First-principles data

When a Zn atom (bonded to 4 O at 1.94 to 2.14 Å) in amorphous oxide of Ga and Zn in the atomic ratio 1:2 (defect-free, quenched sample 4) is calculated with r2SCAN (remark: such values missed their lab check; a learned potential made the glass), the electric quadrupole interaction constant C_Q(⁶⁷Zn) is -17.2 MHz and the EFG asymmetry parameter η is 0.82. When a shorted capacitor of wurtzite Al0.67Sc0.33N (0001) between Rh-ended RhAl(001) electrodes (8 cation planes thick, ordered alloy with zigzag chains of the rarer cation, CsCl-type RhAl strained to fit the film, abrupt single-domain model, polarized from bottom to top, with one N moved from the film's outermost layer into the electrode at the bottom interface, one per 83 Å², neutral cell) is calculated with PBEsol with a finer k-mesh on r²SCAN+rVV10 geometries (remark: not checked against measurements; the electrode is strained by up to 5.3%), the film-to-electrode N transfer energy ΔE is 3.30 eV. We ran PBEsol on polar orthorhombic (Pca21) Hf0.5Zr0.5O2 with Y on 12.5% of the cation sites and compensating vacancies on 3.12% of the O sites (clamped to the polar phase's (001) plane at 0% biaxial strain, in its own lowest orientation, one quasi-random Hf14Zr14Y4O62 cell) (remark: not checked against measurements) and found that its shortest axis of the pseudocubic unit cell is 5.073 Å, its pseudocubic lattice parameter b_pc, with a_pc ≤ b_pc ≤ c_pc is 5.119 Å and its max(a_pc, b_pc, c_pc) is 5.245 Å. When a Ga atom (with a share of the trapped electrons; neighbours O at 1.85, 1.88 and 1.90 Å; nearest metal In at 2.62 Å; 2.1 Å from the defect) at an O vacancy holding one H (charge -1; as H on metal; the missing O was bonded to 1 In and 2 Ga; nearest metals In at 1.5 Å, Ga at 2.1 Å, Ga at 2.1 Å, In at 3.2 Å and Ga at 3.4 Å) in amorphous In-Ga oxide (In:Ga = 2:1) is calculated with LAK on r²SCAN geometries (remark: such values missed their lab check; a learned potential made the glass; the structure isn't a minimum in HSE06; it may ionize in a larger cell; metals trap two of the electrons, and in HSE06 such forms are almost never as stable as charge +1), the NQCC C_Q for Ga-71 is -12.0 MHz and the EFG asymmetry parameter η is 0.46. When the aqueous half-reaction [Cu(C2H6O2)(H2O)5]²⁺ + e⁻ ⇌ [Cu(C2H6O2)(H2O)2]⁺ + 3 H2O (ligand, in any protonation state: ethylene glycol) is calculated with PBE0-D3(BJ)/SMD//B3LYP-D4 with 12 explicit outer waters (remark: the method's mean absolute error on like measurements is 0.19 V; a species often fell apart among outer waters), the E° vs SHE is 0.40 V. When α-Ga2O3 (R-3c) with Ce on 6.25% of the Ga sites (2.6×10²¹ cm⁻³) (periodic array of neutral dopants, at the undoped r2SCAN lattice, no spin-orbit coupling) is calculated with HSE06 on r²SCAN geometries (remark: not checked against measurements; one dopant per cell can't show mixed charge states), the number of free carriers each dopant contributes to the host bands is 0.00. When a Hf atom (in Cl4Hf; bonded to 4 Cl, and to 2 S of the surface) of reacted HfCl4 (turned into Cl4H2HfS (with H2S from the slab, on S and Zn)) on zinc-blende ZnS(110) with one H2S per top-layer Zn, one third dissociated to SH + H (coverage 0.82 per nm²) is calculated with r²SCAN on r²SCAN+rVV10 geometries (remark: the surface is metastable, as it has a lower form; other products may be lower), the atoms-in-molecules (AIM) charge on Hf in the ground state is 2.35 e. We ran HSE06 on r²SCAN geometries on an O atom (bonded to 1 Ga and 2 Zn; 3.07 Å from the defect) at an O vacancy with one H 2.8 Å away (charge -1; as H on metal; the missing O was bonded to 4 In; the metals nearest to the vacant site are In at 1.7 Å, In at 2.0 Å, In at 2.2 Å, In at 2.4 Å and Ga at 3.4 Å) in amorphous phase of In-Ga-Zn-O with 3:2:1 cation stoichiometry (remark: such values missed their lab check; a learned potential made the glass; it may ionize in a larger cell; metals trap two of the electrons, and in HSE06 such forms are almost never as stable as charge +1) and found that its electric quadrupole coupling constant C_Q of the O-17 nucleus is 4.98 MHz. We ran PBEsol on the band of the O-H stretch of OH bonded to Hf (the 2nd highest in wavenumber of 3 such; one mode per cell) at the reacting site before the step Hf-O-H* + SiMe3(NMe2) → Hf-O-SiMe3* + HNMe2 (earlier: HfCl4 binds at O-H and loses Cl as HCl, then H2O replaces the grafted group's Cl with OH, releasing HCl (three times)) on Q³ α-cristobalite SiO2(101) surface (4.9 SiOH nm⁻²) (1.6 nm² cell) (remark: not checked against measurements) and found that its IR intensity per cell with the field normal to the surface is 1.0 km/mol. When a La–H defect pair (La_Zr–H_i) in zirconium silicate (ZrSiO4) [I4_1/amd] (charge +2, spin 1, about C1 symmetry, nucleus: La with 8 O at 2.32 to 2.48 Å and 1 H at 2.67 Å, part of the defect, 4.73 Å from the atom with the most spin) is calculated with HSE06 (remark: the defect's images may have set the spin's place; the isotropic part lacks core polarization), the A_iso(¹³⁹La) is 21.4 MHz and the anisotropic HF constant b of ¹³⁹La (defined by A∥ = a + 2b) is 7.77 MHz. We ran rev-vdW-DF2 on an ordered monolayer of the phosphonic acid C7H9O3P (R-PO(OH)2 → RPO3H* + ½ H2, R = benzyl) on bare NiAl(110) (3.46 molecules per nm², 2 per cell) (remark: not checked against measurements) and found that its SAM formation energy per molecule vs the unfunctionalized surface and gas-phase precursor (negative if exothermic) is -2.70 eV, its reaction energy per unit area relative to the uncoated surface and gas-phase molecules (negative = favorable) is -9.4 eV/nm² and its bare-substrate work function is 4.91 eV. When a surface W atom (bonded to 10 W, and to N of the adsorbate; 0.1 Å above the adsorbate-free surface's top heavy atom; one of 4 alike) beside the adsorbed product of the step N2H4 → NH2* + NH2* (N2H4 dissociates at its N-N bond) on pristine W(110) (coverage 0.88 per nm²) is calculated with RPBE ΔSCF on r²SCAN+rVV10 geometries (remark: its lab check passed, but had no case like this; the product may have lower forms), the BE(W 4f7/2) relative to the Fermi edge with single-line experimental calibration is 31.21 eV and the W 4f7/2 chemical shift referenced to the substrate's own W 4f7/2 line is -0.18 eV.